First-principles data

formula  symmetry  system  method  remark  surface energy [J/m²]
tetragonal GeYZr(100) slab  P4/nmm, no. 129  16.5 Å thick film  r²SCAN  -  1.6
hexagonal Au5Y3(10-10) slab  P-62m, no. 189  12.6 Å thick film  HSE  doubtful: it includes the strain energy of another functional's geometry  1.3
hexagonal Ca3CuIn3Si2(10-10) slab  P-62m, no. 189  6.2 Å thick film  HSE  doubtful: it includes the strain energy of another functional's geometry  1.0
Nb2Co3Zn2  R-3m  (0001) surface, 12.6 Å film  BLYP  doubtful: it includes the strain energy of another functional's geometry  0.9
tetragonal GaScY(100) slab  P4/nmm, no. 129  10.6 Å thick film  PET-MAD-S 1.6 (machine-learned potential)  -  1.3
NaNiO2  Pmmn  (100) surface, 7.0 Å film  GGA-PBEsol  doubtful  2.1
monoclinic CuLa6Se5(010) slab  C2/m, no. 12  12.7 Å thick film  HSEsol  doubtful: it includes the strain energy of another functional's geometry  1.0
MgCdS2  Pmmn  (010) surface, 15.9 Å film  WC  doubtful: it includes the strain energy of another functional's geometry  0.5
tetragonal TaW4(100) slab  I4/m, no. 87  7.1 Å thick film  r2SCAN+SOC  doubtful: it includes the strain energy of another functional's geometry  3.9
monoclinic GeSc4Te4(110) slab  C2/m, no. 12  3.8 Å thick film  HSE  doubtful: it includes the strain energy of another functional's geometry  0.7
trigonal Fe4NbTi(10-10) slab  P-3m1, no. 164  12.1 Å thick film  r²SCAN  doubtful: it includes the strain energy of another functional's geometry  2.5
monoclinic Se4V3(110) slab  C2/m, no. 12  9.6 Å thick film  PET-OMat-S (machine-learned potential)  not the ground state  0.7
orthorhombic HfN3VZr(010) slab  Imm2, no. 44  8.9 Å thick film  SevenNet-l3i5 (machine-learned potential)  -  1.3
FeSi2  P4/mmm  (110) surface, 7.6 Å film  HISS  doubtful: it includes the strain energy of another functional's geometry  2.4
orthorhombic BaCuSn2(001) slab  Cmcm, no. 63  4.6 Å thick film  MS-PBEl  doubtful: it includes the strain energy of another functional's geometry  0.6
monoclinic As2Ga3InP2(010) slab  Cm, no. 8  4.0 Å thick film  GGA-PBEsol  -  0.6
CuIrS2  R-3m  (11-20) surface, 7.1 Å film  GGA-PBEsol  -  1.0
HfZr4Zn  P4/mmm  (101) surface, 12.2 Å film  HSE  doubtful: it includes the strain energy of another functional's geometry  1.8
Sr2Cu2CoO2Se2  I4/mmm  (100) surface, 3.9 Å film  SevenNet-0 (machine-learned potential)  -  0.6
orthorhombic Mo2NbTa(010) slab  Cmm2, no. 35  6.9 Å thick film  rev-vdW-DF2  doubtful: it includes the strain energy of another functional's geometry  2.9
trigonal La2O3Y(10-10) slab  P-3m1, no. 164  12.1 Å thick film  SevenNet-0 (machine-learned potential)  -  0.8
cubic HfIrMoZr(110) slab  F-43m, no. 216  4.6 Å thick film  r²SCAN  -  2.2
rhombohedral Hf2Rh4ScZn(10-10) slab  R-3m, no. 166  6.4 Å thick film  HSE12s  doubtful: it includes the strain energy of another functional's geometry  2.0
tetragonal AlAu2Pd2(110) slab  I4/mmm, no. 139  8.2 Å thick film  GGA-PBEsol  -  1.4